hydrogen interstitial (H_i) in a-InGaZnO<sub>4</sub> quenched at a rate of 3 K/ps, E<sub>F</sub> at CBM, ½H<sub>2</sub> as reference state, 168-atom structure no. 3 by HSE06 hybrid DFT (remark: a learned potential made the glass; not checked against measurements) -> defect formation energy at the lowest-energy site, q = +1 -0.83 eV, formation energy of the charge -1 defect at its most stable site, with only hydrides counted in the -1 state 0.97 eV, formation energy of a hydroxyl with two nearby trapped electrons at the most stable site in charge state -1 0.27 eV